Simulation summary

| Compound | Space group | Theory | CBM energy minus n-type Fermi-level pinning energy [eV] | E_pin(p-type) − E_VBM [eV] | min(n-type doping limit below CBM, p-type doping limit above VBM) [eV] |
|---|---|---|---|---|---|
| tetragonal Cd4TeSeS2 | No. 121 | the study of doping limits (r²SCAN+rVV10, against HSE06's band edges) | -0.75 | -0.05 | -0.75 |